## ZrTiN2 (P4/mmm), -1.6% biaxial strain in the (001) plane
GGA-PBE results
density of states within about 0.2 eV of the Fermi level: 0.414 states/eV per atom
mean Fermi velocity: 7.303 10⁵ m/s
energy relative to the unstrained cell: 11.67 meV/atom
mean in-plane stress, positive in tension: -10.97 GPa

## Mg2ScPO2 (No. 139)
LDA results
density of states within about 0.2 eV of the Fermi level: 0.020 states/eV per atom

## SnTe5, sheet
GGA-PBEsol results
density of states within about 0.2 eV of the Fermi level: 0.459 states/eV per atom

## IrRhAl6 (No. 187)
GGA-PBEsol results
density of states within about 0.2 eV of the Fermi level: 0.273 states/eV per atom

## Au2MnSn (No. 225)
GGA-PBEsol results
density of states within about 0.2 eV of the Fermi level: 0.314 states/eV per atom
mean Fermi velocity: 7.837 10⁵ m/s
spin polarisation near the Fermi level: -36.80 %
largest spin moment on one atom: 3.898 μB

## Au3Sb (No. 187)
GGA-PBEsol results
density of states within about 0.2 eV of the Fermi level: 0.359 states/eV per atom
energy relative to the Pmm2 structure: 73.78 meV/atom

## Bi2Te3-type In2Te3
LDA (VWN) results
density of states within about 0.2 eV of the Fermi level: 0.295 states/eV per atom

## TaNbO4 (No. 65)
GGA-PBEsol results
density of states within about 0.2 eV of the Fermi level: 0.461 states/eV per atom

## MnFeGe2 (No. 4), uniaxial [100] strain of +0.8%
LDA results
density of states within about 0.2 eV of the Fermi level: 0.869 states/eV per atom
spin polarisation near the Fermi level: -48.45 %
largest spin moment on one atom: 1.858 μB

## PdNiSi2 (No. 11)
revTPSS results
density of states within about 0.2 eV of the Fermi level: 0.344 states/eV per atom

## C54 TiSi2 (Fddd), +2% uniaxial strain along [001], other dimensions held
LDA results
density of states within about 0.2 eV of the Fermi level: 0.379 states/eV per atom

## TiSn2S3Se3 (No. 156), -2.4% (0001) biaxial strain, out-of-plane dimension fixed
LDA results
density of states within about 0.2 eV of the Fermi level: 0.111 states/eV per atom

## HfZr2WC4 (No. 8), uniaxial [001] strain of +1%
GGA-PBEsol results
density of states within about 0.2 eV of the Fermi level: 0.297 states/eV per atom
energy relative to the unstrained cell: 1.563 meV/atom
uniaxial stress, positive in tension: 4.491 GPa

## Au2In (No. 194)
TPSS results
density of states within about 0.2 eV of the Fermi level: 0.255 states/eV per atom

## SrNb2C2 (No. 10), under biaxial strain of -3% in the (001) plane
GGA-PBEsol results
density of states within about 0.2 eV of the Fermi level: 0.667 states/eV per atom
energy relative to the unstrained cell: 16.88 meV/atom
mean in-plane stress, positive in tension: -5.225 GPa

## FeB-type TiSi (Pnma), +2% biaxial strain in the (100) plane
LDA results
density of states within about 0.2 eV of the Fermi level: 0.302 states/eV per atom
energy relative to the unstrained cell: 10.61 meV/atom
mean in-plane stress, positive in tension: 5.850 GPa

## NbWTe4 (No. 187)
r2SCAN+rVV10 results
density of states within about 0.2 eV of the Fermi level: 0.526 states/eV per atom

## HfZrC2 (No. 166)
revTPSS results
density of states within about 0.2 eV of the Fermi level: 0.147 states/eV per atom

## Cu2In (No. 38), at the lattice parameters of Ag2In
vdW-DF results
density of states within about 0.2 eV of the Fermi level: 0.390 states/eV per atom

## BiVSe4 (No. 65)
PW91 results
density of states within about 0.2 eV of the Fermi level: 0.739 states/eV per atom
spin polarisation near the Fermi level: 38.60 %
largest spin moment on one atom: 0.993 μB

## HfSiGe2 (No. 115)
r²SCAN results
density of states within about 0.2 eV of the Fermi level: 0.294 states/eV per atom
mean Fermi velocity: 3.217 10⁵ m/s
elastic constant C11: 94.08 GPa
elastic constant C12: 40.11 GPa
elastic constant C13: 62.86 GPa
elastic constant C33: 131.6 GPa

## SnAl2 (No. 71)
PBEsol+D3(BJ) results
density of states within about 0.2 eV of the Fermi level: 0.451 states/eV per atom
mean Fermi velocity: 13.89 10⁵ m/s

## TaZrTi2N4 (No. 12)
GGA-PBEsol results
density of states within about 0.2 eV of the Fermi level: 0.404 states/eV per atom

## Sr2NiCoO6 (No. 123)
GGA-PBE results
density of states within about 0.2 eV of the Fermi level: 0.845 states/eV per atom
spin polarisation near the Fermi level: -77.55 %
largest spin moment on one atom: 1.978 μB

## As2P5I3 (Cm)
r2SCAN+rVV10 results
remark: doubtful
density of states within about 0.2 eV of the Fermi level: 0.261 states/eV per atom

## RhCu (Cmmm)
GGA-PBE results
density of states within about 0.2 eV of the Fermi level: 1.300 states/eV per atom
mean Fermi velocity: 3.395 10⁵ m/s

## MoWO5 (No. 107), under 5 GPa
GGA-PBE results
density of states within about 0.2 eV of the Fermi level: 0.397 states/eV per atom

## Mn2IrCo (No. 12), under 7.5 GPa
LDA results
remark: not the ground state
density of states within about 0.2 eV of the Fermi level: 1.401 states/eV per atom
mean Fermi velocity: 2.946 10⁵ m/s
largest spin moment on one atom: 0.001 μB

## Cs2CuAsBr6 (No. 123)
GGA-PBE results
remark: doubtful
density of states within about 0.2 eV of the Fermi level: 0.172 states/eV per atom

## GeInSbS4 (I-4m2)
LDA results
density of states within about 0.2 eV of the Fermi level: 0.111 states/eV per atom

## Ta2NbCrV2C4 (No. 6)
revTPSS results
density of states within about 0.2 eV of the Fermi level: 0.523 states/eV per atom
spin polarisation near the Fermi level: 20.79 %
largest spin moment on one atom: 1.022 μB

## Mg4NSbI2 (No. 119)
WC results
remark: doubtful
density of states within about 0.2 eV of the Fermi level: 0.037 states/eV per atom